Simulation summary

dissociation of adsorbed BHOC(CH3)(CHC(CH3)(O)) into acac* and BH* on Mo(110), acac: acetylacetonate by rev-vdW-DF2 (remark: this method missed its lab check) → E_a from the adsorbed reactant 0.94 eV
dissociation of adsorbed CH3C(CH)OH into adsorbed CH2C(CH)OH and H on Ru(0001) by r²SCAN+rVV10//rev-vdW-DF2 (remark: the same calculation in rev-vdW-DF2 missed its lab check) → E_a from the adsorbed reactant 0.74 eV